r2SCAN+U+rVV10 run on Fe7Sb10O18Br8 (space group P-1) finished: other spins edge below the valence band top = 0.02 eV, other spins edge above the conduction band bottom = 0.01 eV
r2SCAN+rVV10 run on CsEuCl3 (space group Pm-3m) finished: other spins edge below the valence band top = 4.73 eV, other spins edge above the conduction band bottom = 0.10 eV